compound  symmetry  system  functional  remark  result
monoclinic ZrO2  P21/c  F on O's site next to Nb on Zr's site, in its lowest form at each charge  HSE06  the supercell may bias an open shell's anisotropy; not checked against measurements  P<sub>min</sub> (q = 0), lowest principal value of the elastic dipole tensor P<sub>ij</sub> (P > 0 for expansion) -1.4 eV; intermediate principal elastic dipole component, charge 0 (sign convention: positive = expansive) 0.8 eV; maximum eigenvalue of the elastic dipole tensor P<sub>ij</sub> for q = 0 (positive = expansive) 3.4 eV
4H-SiC  P63mc  O on C's site next to S on C's site, in its lowest form at each charge  DD-r2SCAN  not checked against measurements  P<sub>min</sub> (q = 0), lowest principal value of the elastic dipole tensor P<sub>ij</sub> (P > 0 for expansion) 8.7 eV; intermediate principal elastic dipole component, charge 0 (sign convention: positive = expansive) 20.7 eV; maximum eigenvalue of the elastic dipole tensor P<sub>ij</sub> for q = 0 (positive = expansive) 35.5 eV
low quartz (silica)  -  Hf–Hf complex (Hf<sub>Si</sub>–Hf<sub>Si</sub>), most stable configuration of each charge state  HSE06  the supercell may bias an open shell's anisotropy; depends on the cell's size; not checked against measurements  lowest principal value of the elastic dipole tensor for q = +1, E<sub>F</sub> = E<sub>VBM</sub> (positive = expansive) -3.6 eV; intermediate principal component of the defect elastic dipole in charge state +1, Fermi energy at the valence-band maximum, positive for a defect that expands the host 1.8 eV; highest principal component of the elastic dipole tensor, P<sub>max</sub> (charge state +1, Fermi level at the valence band maximum, positive for expansion of the host) 12.6 eV
alpha-alumina  R-3c  Y–C complex (Y<sub>Al</sub>–C<sub>O</sub>), most stable configuration of each charge state  DD-r2SCAN  the supercell may bias an open shell's anisotropy; not checked against measurements  lowest principal value of the elastic dipole tensor for q = -1, E<sub>F</sub> = E<sub>VBM</sub> (positive = expansive) 21.4 eV; intermediate principal component of the defect elastic dipole in charge state -1, Fermi energy at the valence-band maximum, positive for a defect that expands the host 40.0 eV; highest principal component of the elastic dipole tensor, P<sub>max</sub> (charge state -1, Fermi level at the valence band maximum, positive for expansion of the host) 43.5 eV
wurtzite GaN  P63mc  As on N's site next to Zn on Ga's site, in its lowest form at each charge  HSE06  not checked against measurements  P<sub>min</sub> (q = 0), lowest principal value of the elastic dipole tensor P<sub>ij</sub> (P > 0 for expansion) 16.4 eV; intermediate principal elastic dipole component, charge 0 (sign convention: positive = expansive) 23.1 eV; maximum eigenvalue of the elastic dipole tensor P<sub>ij</sub> for q = 0 (positive = expansive) 24.5 eV
m-hafnium oxide  -  Ta–Ca complex (Ta<sub>Hf</sub>–Ca<sub>Hf</sub>), most stable configuration of each charge state  HSE06  the supercell may bias an open shell's anisotropy; not checked against measurements  lowest principal value of the elastic dipole tensor for q = -2, E<sub>F</sub> = E<sub>VBM</sub> (positive = expansive) 3.4 eV; intermediate principal component of the defect elastic dipole in charge state -2, Fermi energy at the valence-band maximum, positive for a defect that expands the host 6.5 eV; highest principal component of the elastic dipole tensor, P<sub>max</sub> (charge state -2, Fermi level at the valence band maximum, positive for expansion of the host) 14.9 eV
carbon (C)  Fd-3m  Be–As complex (Be<sub>C</sub>–As<sub>C</sub>), most stable configuration of each charge state  DD-r2SCAN  -  P<sub>min</sub> (q = 0), lowest principal value of the elastic dipole tensor P<sub>ij</sub> (P > 0 for expansion) 22.8 eV; intermediate principal elastic dipole component, charge 0 (sign convention: positive = expansive) 45.0 eV; maximum eigenvalue of the elastic dipole tensor P<sub>ij</sub> for q = 0 (positive = expansive) 45.0 eV
wurtzite beryllium oxide  -  B interstitial (B<sub>i</sub>), in the lowest-energy configuration along its migration path  HSE06  depends on the cell's size; not checked against measurements  lowest principal value of the elastic dipole tensor for q = +3, E<sub>F</sub> = E<sub>VBM</sub> (positive = expansive) 0.2 eV; intermediate principal component of the defect elastic dipole in charge state +3, Fermi energy at the valence-band maximum, positive for a defect that expands the host 3.9 eV; highest principal component of the elastic dipole tensor, P<sub>max</sub> (charge state +3, Fermi level at the valence band maximum, positive for expansion of the host) 21.1 eV
gallium phosphide (GaP)  -  Ga-on-P antisite (Ga<sub>P</sub>), most stable configuration of each charge state  r2SCAN  the spin is unsure; not checked against measurements  P<sub>min</sub> (q = 0), lowest principal value of the elastic dipole tensor P<sub>ij</sub> (P > 0 for expansion) 1.9 eV; intermediate principal elastic dipole component, charge 0 (sign convention: positive = expansive) 2.8 eV; maximum eigenvalue of the elastic dipole tensor P<sub>ij</sub> for q = 0 (positive = expansive) 8.3 eV
rutile germanium dioxide  P4<sub>2</sub>/mnm  Cr incorporated on the Ge sublattice (Cr<sub>Ge</sub>), most stable configuration of each charge state  DD-r2SCAN  the supercell may bias an open shell's anisotropy; not checked against measurements  lowest principal value of the elastic dipole tensor for q = -1, E<sub>F</sub> = E<sub>VBM</sub> (positive = expansive) 3.1 eV; intermediate principal component of the defect elastic dipole in charge state -1, Fermi energy at the valence-band maximum, positive for a defect that expands the host 8.0 eV; highest principal component of the elastic dipole tensor, P<sub>max</sub> (charge state -1, Fermi level at the valence band maximum, positive for expansion of the host) 8.1 eV
monoclinic gallium oxide  -  S–Fe complex (S<sub>O</sub>–Fe<sub>Ga</sub>), most stable configuration of each charge state  r2SCAN  the supercell may bias an open shell's anisotropy; not checked against measurements  lowest principal value of the elastic dipole tensor for q = +2, E<sub>F</sub> = E<sub>VBM</sub> (positive = expansive) 4.5 eV; intermediate principal component of the defect elastic dipole in charge state +2, Fermi energy at the valence-band maximum, positive for a defect that expands the host 17.6 eV; highest principal component of the elastic dipole tensor, P<sub>max</sub> (charge state +2, Fermi level at the valence band maximum, positive for expansion of the host) 20.7 eV
HZO (HfZrO<sub>4</sub>)  Pc  F–Al complex (F<sub>O</sub>–Al<sub>Zr</sub>), chemically ordered alloy, most stable configuration at every charge state  r2SCAN  not checked against measurements  lowest principal value of the elastic dipole tensor for q = -2, E<sub>F</sub> = E<sub>VBM</sub> (positive = expansive) -2.7 eV; intermediate principal component of the defect elastic dipole in charge state -2, Fermi energy at the valence-band maximum, positive for a defect that expands the host 3.4 eV; highest principal component of the elastic dipole tensor, P<sub>max</sub> (charge state -2, Fermi level at the valence band maximum, positive for expansion of the host) 9.3 eV
hafnium silicate (HfSiO<sub>4</sub>)  I4<sub>1</sub>/amd  Ti–P complex (Ti<sub>Hf</sub>–P<sub>Si</sub>), most stable configuration of each charge state  DD-r2SCAN  not checked against measurements  lowest principal value of the elastic dipole tensor for q = +1, E<sub>F</sub> = E<sub>VBM</sub> (positive = expansive) -14.0 eV; intermediate principal component of the defect elastic dipole in charge state +1, Fermi energy at the valence-band maximum, positive for a defect that expands the host -13.2 eV; highest principal component of the elastic dipole tensor, P<sub>max</sub> (charge state +1, Fermi level at the valence band maximum, positive for expansion of the host) -13.1 eV
anatase titanium dioxide  -  Cr interstitial (Cr<sub>i</sub>), in the lowest-energy configuration along its migration path  r2SCAN  a rival form or path lies close; the supercell may bias an open shell's anisotropy; not checked against measurements  lowest principal value of the elastic dipole tensor for q = +3, E<sub>F</sub> = E<sub>VBM</sub> (positive = expansive) 11.5 eV; intermediate principal component of the defect elastic dipole in charge state +3, Fermi energy at the valence-band maximum, positive for a defect that expands the host 17.9 eV; highest principal component of the elastic dipole tensor, P<sub>max</sub> (charge state +3, Fermi level at the valence band maximum, positive for expansion of the host) 17.9 eV
rhombohedral lanthanum aluminate  -  H–Mg complex (H<sub>i</sub>–Mg<sub>Al</sub>), most stable configuration of each charge state  HSEsol  rough, as the host's stress is far from linear; not checked against measurements  lowest principal value of the elastic dipole tensor for q = -2, E<sub>F</sub> = E<sub>VBM</sub> (positive = expansive) 6.0 eV; intermediate principal component of the defect elastic dipole in charge state -2, Fermi energy at the valence-band maximum, positive for a defect that expands the host 21.2 eV; highest principal component of the elastic dipole tensor, P<sub>max</sub> (charge state -2, Fermi level at the valence band maximum, positive for expansion of the host) 29.8 eV
fluorite calcium fluoride  -  vacancy–O complex (V<sub>F</sub>–O<sub>F</sub>), most stable configuration of each charge state  HSE06  the supercell may bias an open shell's anisotropy; not checked against measurements  lowest principal value of the elastic dipole tensor for q = -1, E<sub>F</sub> = E<sub>VBM</sub> (positive = expansive) 2.9 eV; intermediate principal component of the defect elastic dipole in charge state -1, Fermi energy at the valence-band maximum, positive for a defect that expands the host 3.5 eV; highest principal component of the elastic dipole tensor, P<sub>max</sub> (charge state -1, Fermi level at the valence band maximum, positive for expansion of the host) 3.7 eV
zinc-blende GaAs  F-43m  C on As's site next to Ga on As's site, in its lowest form at each charge  HSE06  the spin is unsure  lowest principal value of the elastic dipole tensor for q = -1, E<sub>F</sub> = E<sub>VBM</sub> (positive = expansive) -14.2 eV; intermediate principal component of the defect elastic dipole in charge state -1, Fermi energy at the valence-band maximum, positive for a defect that expands the host -7.3 eV; highest principal component of the elastic dipole tensor, P<sub>max</sub> (charge state -1, Fermi level at the valence band maximum, positive for expansion of the host) -4.1 eV
CuAu-I ordered InGaAs<sub>2</sub>  -  vacancy–Sn complex (V<sub>Ga</sub>–Sn<sub>In</sub>), chemically ordered alloy, most stable configuration at every charge state  DD-r2SCAN  not checked against measurements  lowest principal value of the elastic dipole tensor for q = -2, E<sub>F</sub> = E<sub>VBM</sub> (positive = expansive) -6.7 eV; intermediate principal component of the defect elastic dipole in charge state -2, Fermi energy at the valence-band maximum, positive for a defect that expands the host -6.1 eV; highest principal component of the elastic dipole tensor, P<sub>max</sub> (charge state -2, Fermi level at the valence band maximum, positive for expansion of the host) -3.9 eV
silicon (Si)  -  Bi–Al complex (Bi<sub>Si</sub>–Al<sub>Si</sub>), most stable configuration of each charge state  DD-r2SCAN  -  P<sub>min</sub> (q = 0), lowest principal value of the elastic dipole tensor P<sub>ij</sub> (P > 0 for expansion) 11.3 eV; intermediate principal elastic dipole component, charge 0 (sign convention: positive = expansive) 12.5 eV; maximum eigenvalue of the elastic dipole tensor P<sub>ij</sub> for q = 0 (positive = expansive) 12.5 eV
zirconium silicate (ZrSiO<sub>4</sub>)  I4<sub>1</sub>/amd  P–N complex (P<sub>Si</sub>–N<sub>O</sub>), most stable configuration of each charge state  r2SCAN  not checked against measurements  lowest principal value of the elastic dipole tensor for q = -2, E<sub>F</sub> = E<sub>VBM</sub> (positive = expansive) 8.4 eV; intermediate principal component of the defect elastic dipole in charge state -2, Fermi energy at the valence-band maximum, positive for a defect that expands the host 9.6 eV; highest principal component of the elastic dipole tensor, P<sub>max</sub> (charge state -2, Fermi level at the valence band maximum, positive for expansion of the host) 22.3 eV
zinc-blende ZnSe  F-43m  Au on Zn's site, in its lowest form at each charge  r2SCAN  not checked against measurements  lowest principal value of the elastic dipole tensor for q = +1, E<sub>F</sub> = E<sub>VBM</sub> (positive = expansive) 0.8 eV; intermediate principal component of the defect elastic dipole in charge state +1, Fermi energy at the valence-band maximum, positive for a defect that expands the host 1.6 eV; highest principal component of the elastic dipole tensor, P<sub>max</sub> (charge state +1, Fermi level at the valence band maximum, positive for expansion of the host) 6.2 eV
gallium antimonide (GaSb)  -  H–Zn complex (H<sub>i</sub>–Zn<sub>Ga</sub>), most stable configuration of each charge state  HSE06  not checked against measurements  P<sub>min</sub> (q = 0), lowest principal value of the elastic dipole tensor P<sub>ij</sub> (P > 0 for expansion) 3.6 eV; intermediate principal elastic dipole component, charge 0 (sign convention: positive = expansive) 3.6 eV; maximum eigenvalue of the elastic dipole tensor P<sub>ij</sub> for q = 0 (positive = expansive) 4.8 eV
hexagonal lanthanum oxide  P-3m1  Zr–Y complex (Zr<sub>La</sub>–Y<sub>La</sub>), most stable configuration of each charge state  r2SCAN  not checked against measurements  lowest principal value of the elastic dipole tensor for q = +1, E<sub>F</sub> = E<sub>VBM</sub> (positive = expansive) -14.1 eV; intermediate principal component of the defect elastic dipole in charge state +1, Fermi energy at the valence-band maximum, positive for a defect that expands the host -13.1 eV; highest principal component of the elastic dipole tensor, P<sub>max</sub> (charge state +1, Fermi level at the valence band maximum, positive for expansion of the host) -3.0 eV
sinoite (disilicon dinitride oxide)  -  vacancy–C complex (V<sub>N</sub>–C<sub>N</sub>), in the lowest-energy configuration along its migration path  PBEsol  a rival form or path lies close; not checked against measurements  P<sub>min</sub> (q = 0), lowest principal value of the elastic dipole tensor P<sub>ij</sub> (P > 0 for expansion) -5.3 eV; intermediate principal elastic dipole component, charge 0 (sign convention: positive = expansive) 1.1 eV; maximum eigenvalue of the elastic dipole tensor P<sub>ij</sub> for q = 0 (positive = expansive) 7.6 eV
BN  F-43m  Be on B's site next to a vacancy of B, in its lowest form at each charge  DD-r2SCAN  the pair may not be bound; not checked against measurements  lowest principal value of the elastic dipole tensor for q = -1, E<sub>F</sub> = E<sub>VBM</sub> (positive = expansive) 8.0 eV; intermediate principal component of the defect elastic dipole in charge state -1, Fermi energy at the valence-band maximum, positive for a defect that expands the host 11.4 eV; highest principal component of the elastic dipole tensor, P<sub>max</sub> (charge state -1, Fermi level at the valence band maximum, positive for expansion of the host) 11.9 eV
rutile SnO₂  P4₂/mnm  Sn-site Re, lowest-energy configuration for each charge state  DD-r2SCAN  the supercell may bias an open shell's anisotropy; not checked against measurements  lowest principal value of the elastic dipole tensor for q = +2, E<sub>F</sub> = E<sub>VBM</sub> (positive = expansive) -10.3 eV; intermediate principal component of the defect elastic dipole in charge state +2, Fermi energy at the valence-band maximum, positive for a defect that expands the host -4.5 eV; highest principal component of the elastic dipole tensor, P<sub>max</sub> (charge state +2, Fermi level at the valence band maximum, positive for expansion of the host) -4.0 eV
germanium (Ge)  -  N–Al complex (N<sub>Ge</sub>–Al<sub>Ge</sub>), most stable configuration of each charge state  DD-r2SCAN  -  P<sub>min</sub> (q = 0), lowest principal value of the elastic dipole tensor P<sub>ij</sub> (P > 0 for expansion) -12.6 eV; intermediate principal elastic dipole component, charge 0 (sign convention: positive = expansive) -11.4 eV; maximum eigenvalue of the elastic dipole tensor P<sub>ij</sub> for q = 0 (positive = expansive) -11.4 eV
cubic Y2O3  Ia-3  Si on Y's site next to Zr on Y's site, in its lowest form at each charge  r2SCAN  not checked against measurements  P<sub>min</sub> (q = 0), lowest principal value of the elastic dipole tensor P<sub>ij</sub> (P > 0 for expansion) -16.5 eV; intermediate principal elastic dipole component, charge 0 (sign convention: positive = expansive) -11.0 eV; maximum eigenvalue of the elastic dipole tensor P<sub>ij</sub> for q = 0 (positive = expansive) 1.4 eV
indium phosphide (InP)  -  Si–C complex (Si<sub>In</sub>–C<sub>P</sub>), most stable configuration of each charge state  DD-r2SCAN  -  P<sub>min</sub> (q = 0), lowest principal value of the elastic dipole tensor P<sub>ij</sub> (P > 0 for expansion) -20.6 eV; intermediate principal elastic dipole component, charge 0 (sign convention: positive = expansive) -17.6 eV; maximum eigenvalue of the elastic dipole tensor P<sub>ij</sub> for q = 0 (positive = expansive) -17.6 eV
niobium (Nb)  -  Sn–vacancy pair (V<sub>Nb</sub>–Sn<sub>Nb</sub>), in the lowest-energy configuration along its migration path  PBEsol  a rival form or path lies close; this method missed its lab check  lowest principal elastic dipole moment (positive sign: defect expands the lattice) -8.0 eV; median of the three elastic dipole tensor eigenvalues (positive when the crystal tends to expand) -4.7 eV; maximum eigenvalue of the elastic dipole tensor P<sub>ij</sub> (positive = expansive) -4.7 eV